compound	case	functional	remark	initial-state In 3d binding-energy shift (relative to the mean line inside the InAs) [eV]
Al₂O₃/InAs(001) stack (In-terminated substrate)	model's only In atom bonded to two As, two O and one H in the InAs in a stack	PBEsol on HSE06 geometries	atoms' shifts narrowly missed their lab check; one small model of the interface	-0.55